Simulation summary

DFT-PBEsol predicts that monoclinic Ti3VC2N2 (Cm) (remark: without LO-TO splitting) has an ω_max(Γ) of 713 cm⁻¹.
PET-OMat-S (machine-learned potential) gives trigonal Mg2Pd3Sb (P-3m1) (remark: without LO-TO splitting) an ω_max(Γ) of 257 cm⁻¹.
MACE-MPA-0 (machine-learned potential) predicts that rhombohedral MgPtO3 (R3c) (remark: without LO-TO splitting) has an ω_max(Γ) of 588 cm⁻¹.
DFT-PBEsol gives CePdSb (P63/mmc) (remark: without LO-TO splitting) an ω_max(Γ) of 201 cm⁻¹.
DFT (LDA) gives cubic RhIn2 (Fm-3m) (remark: without LO-TO splitting) an ω_max(Γ) of 175 cm⁻¹.
PET-OMat-S (machine-learned potential) gives Ag6ZnSn2 (Immm) (remark: without LO-TO splitting) an ω_max(Γ) of 158 cm⁻¹.
rVV10 predicts that monoclinic IrSnS4 (P2/m) (remark: without LO-TO splitting) has an ω_max(Γ) of 336 cm⁻¹.
DFT-PBEsol gives BeCdHgTe3 (Cm) (remark: without LO-TO splitting) an ω_max(Γ) of 443 cm⁻¹.
PET-OMat-S+D3(BJ) (machine-learned potential) predicts that Bi3InSe6 (Cmc21) (remark: without LO-TO splitting) has an ω_max(Γ) of 224 cm⁻¹.
DFT-PBEsol gives tetragonal In4GeS3 (I4/mmm) (remark: without LO-TO splitting) an ω_max(Γ) of 211 cm⁻¹.
DFT-PBEsol gives tetragonal Ti2NbAl5 (I4/mmm) (remark: without LO-TO splitting) an ω_max(Γ) of 339 cm⁻¹.
rVV10 predicts that NbFe2Te3 (P21/m) (remark: without LO-TO splitting) has an ω_max(Γ) of 256 cm⁻¹.
DFT-PBEsol predicts that monoclinic Cs2SnHg2Te4 (C2/m) (remark: without LO-TO splitting) has an ω_max(Γ) of 138 cm⁻¹.
PET-OMat-S (machine-learned potential) gives tetragonal Cr4Al (I4/m) (remark: without LO-TO splitting) an ω_max(Γ) of 387 cm⁻¹.
PET-OMAD-S (machine-learned potential) gives trigonal La4Au2Ag3 (P-3m1) (remark: without LO-TO splitting) an ω_max(Γ) of 127 cm⁻¹.
DFT-PBEsol predicts that rhombohedral Y2TeS (R3m) (remark: without LO-TO splitting) has an ω_max(Γ) of 313 cm⁻¹.